Computed values

crystal; symmetry; case; functional; remark; E_form [eV]
TaWMoN₃; P3m1; neutral Ta vacancy, 24-atom host supercell, chemical potentials taken from the elemental phases; TPSS; doubtful: it includes the strain energy of another functional's geometry; 1.1
PbSb2O6-type SrSb2O6; P-31m; neutral Li interstitial, 27-atom cell, from the pure elements; PBEsol; -; -0.8